Within transition-state theory on r2SCAN+rVV10, the reaction SiH2Cl2(g) → SiH2Cl* + Cl* (dissociative adsorption) at the two atoms of one dimer (bare Si and bare Si) on H-covered silicon (001) surface with 2×1 periodicity, apart from the reaction site, containing one subsurface Ga atom just under the reaction site (2.36 nm² cell) (remark: this method missed its lab check on barriers) is found to have a log10 of the reaction rate per free site in s⁻¹ from the gas at 1 Torr and 400 °C of 0.8, a log10 of the reaction rate per free site in s⁻¹ from the gas at 1 Torr and 600 °C of 1.1, a log10 of the reaction rate per free site in s⁻¹ from the gas at 1 Torr and 800 °C of 1.3, a log10 of the reaction rate per free site in s⁻¹ from the gas at 1 Torr and 1000 °C of 1.4, a log k (base 10, s⁻¹) referenced to the adsorbed state, T = 400 °C of 9.0 and a log k (base 10, s⁻¹) referenced to the adsorbed state, T = 600 °C of 9.6. The reaction O-HfCl3* + H2O → O-HfCl2(OH)* + HCl (co-reactant's ligand exchange; following O-H* + HfCl4 → O-HfCl3* + HCl; the grafted Hf is bonded to two O and one OH of the surface) on hydroxylated (001) surface of monoclinic ZrO2, bearing 7.5 bridging OH groups per square nanometre (1.07 nm² cell) was studied in RPBE//r2SCAN+rVV10 (remark: not checked against measurements), where its E_ads before reaction (negative = bound) equals -0.49 eV.